First-principles data

## YScO2Se (space group P21/m), N on Se's site
r2SCAN with HSE06 band edges results
remark: further charges may be stable
unpaired electrons (charge +2): 1
unpaired electrons (charge +1): 0.00
unpaired electrons (charge -1): 0.00

## Sr₂Sc₂(B₂O₅)(BO₃)₂ (space group P1̄), point defect Li_Sr
r2SCAN with HSE06 band edges results
remark: further charges may be stable
unpaired electrons (charge 0): 1
unpaired electrons (charge -1): 0.00

## BaTi₂O₅ (space group Pnma), point defect C_O, Wyckoff 4c, x = 0.33, y = 0.25, z = 0.07
r2SCAN with HSE06 band edges results
remark: further charges may be stable
unpaired electrons (charge +4): 0.00
unpaired electrons (charge +3): 1
unpaired electrons (charge +2): 0.00
unpaired electrons (charge -1): 1
unpaired electrons (charge -2): 0.00

## BaCa5Te6 (space group C2/m), Te vacancy, site 8j at 0.24 0.33 0.74
r2SCAN+rVV10 with HSE06 band edges results
remark: further charges may be stable
unpaired electrons (charge +2): 0.00
unpaired electrons (charge +1): 1
unpaired electrons (charge 0): 0.00

## Mg4TeSe3 (space group R3m), Al on Mg's site, site 3a at 0 0 0
r2SCAN+rVV10 with HSE06 band edges results
remark: further charges may be stable
unpaired electrons (charge +1): 0.00
unpaired electrons (charge 0): 1

## Mg₂TeSe (space group I4̄2d), point defect Seᵢ
r2SCAN+rVV10 with HSE06 band edges results
remark: further charges may be stable
unpaired electrons (charge +1): 1
unpaired electrons (charge 0): 0.00
unpaired electrons (charge -2): 0.00

## tetragonal garnet CaGeO₃, point defect Ca_Ge, 4b position, fractional coordinates 0, 0.25, 0.62
r2SCAN with HSE06 band edges results
remark: further charges may be stable
unpaired electrons (charge -1): 1
unpaired electrons (charge -2): 0.00

## RuAsTe (space group P2₁/c), point defect Vac_Te
r2SCAN with HSE06 band edges results
remark: further charges may be stable
unpaired electrons (charge +1): 1
unpaired electrons (charge 0): 0.00